Calculations on a 2D sheet of delta-GaSe (space group P6<sub>3</sub>mc) (2-layer) with GLLB-SC yield an orientationally averaged effective hole mass (harmonic average) of 2.687 m_e.
Calculations on a Ga substitutional on Ge (Ga<sub>Ge</sub>) (site 2 of 2) in a sheet of GeAsSe (site fraction 1/8) with HSE03 yield an EA of 5.8 eV.